Crystal  System  Functional  Remark  Equilibrium charge state for E$_{F}$ = E$_{VBM}$ of 4H-SiC [e]  Stable charge state for E$_{F}$ at the 4H-SiC conduction band minimum [e]
phosphorus substituting for carbon with added hydrogen close to the interface of SiO$_{2}$ with the (0001) and (000-1) faces of 4H-SiC  depth 3.8 Å in the 4H-SiC, SiO$_{2}$ on Si-face (0001), interface 1  HISS  one site in one model; shallow levels aren't counted; the passivant doesn't stay bonded at the defect  2  0.00